First-principles data

| Crystal | Case | Theory | Zr-O Wiberg bond order (bond to the leaving group) | Intrinsic atomic orbital charge on the central Zr [e] | Intrinsic atomic orbital charge on the leaving O [e] |
|---|---|---|---|---|---|
| second intermediate in Zr–O bond cleavage of Zr(OH)3-OZr(OH)3 (ZrO2 cluster model) by H3PO4 in water | 4 further explicit waters, etchant at 1 mol/L, a path on which the metal first binds the new group; at this point: with the bond whole and a new group other than water on the metal | ωB97M-V/SMD//B3LYP-D4 | 0.25 | 1.76 | -0.71 |